r2SCAN with HSE06 band edges gives a silver monovacancy in tetragonal GaInAg<sub>2</sub>S<sub>4</sub> (I-4) (Wyckoff site 2c, atomic coordinates 0, 0.5, 0.25) a (−/0) thermodynamic transition level above the valence band edge of 0.10 eV and a (−/0) thermodynamic transition level below the conduction band edge of 1.73 eV.
HSE06 hybrid DFT gives interstitial O in Ba3Sc4O9 (R-3m) a (+/2+) thermodynamic transition level above the valence band edge of 0.40 eV, a (+/2+) thermodynamic transition level below the conduction band edge of 4.55 eV, a (0/+) thermodynamic transition level above the valence band edge of 0.44 eV, a (0/+) thermodynamic transition level below the conduction band edge of 4.52 eV, a (2−/0) thermodynamic transition level above the valence band edge of 1.87 eV and a (2−/0) thermodynamic transition level below the conduction band edge of 3.09 eV.
HSE06 hybrid DFT predicts that the complex formed by a fluorine interstitial and zinc substituting for gallium in wurtzite gallium(III) nitride (remark: Zn_Ga–F_i(+1) can rearrange into a lower defect; Zn_Ga–F_i can rearrange into a lower defect) has a (0/+) thermodynamic transition level above the valence band edge of 0.03 eV and a (0/+) thermodynamic transition level below the conduction band edge of 3.17 eV.
PBE0 gives the complex formed by a fluorine interstitial and carbon substituting for silicon in alpha-quartz silicon dioxide (P3<sub>2</sub>21) (remark: C_Si–F_i(0) can rearrange into a lower defect; C_Si–F_i can rearrange into a lower defect) a (2−/0) thermodynamic transition level above the valence band edge of 6.14 eV.
r2SCAN meta-GGA gives Al on Si's site next to Si on N's site in beta-Si3N4 (P63/m) a (0/2+) thermodynamic transition level above the valence band edge of 1.20 eV and a (2−/0) thermodynamic transition level above the valence band edge of 3.04 eV.
DD-RSH-CAM predicts that an antimony-on-selenium antisite defect in rhombohedral Ga<sub>4</sub>CdSb<sub>4</sub>Se (R3m) has a (−/0) thermodynamic transition level above the valence band edge of 0.03 eV and a (−/0) thermodynamic transition level below the conduction band edge of 0.88 eV.
r2SCAN with HSE06 band edges predicts that a carbon-on-sulfur antisite defect in tetragonal Al<sub>2</sub>CS (I-42d) (remark: further charges may be stable) has a (3+/4+) thermodynamic transition level above the valence band edge of 0.32 eV, a (3+/4+) thermodynamic transition level below the conduction band edge of 2.20 eV, a (2+/3+) thermodynamic transition level above the valence band edge of 0.36 eV, a (2+/3+) thermodynamic transition level below the conduction band edge of 2.16 eV, a (−/2+) thermodynamic transition level above the valence band edge of 0.84 eV and a (−/2+) thermodynamic transition level below the conduction band edge of 1.68 eV.
DD-RSH-CAM gives Cr on Si's site in BaSiF6 (R-3m) a (2−/−) thermodynamic transition level above the valence band edge of 11.31 eV and a (2−/−) thermodynamic transition level below the conduction band edge of 3.16 eV.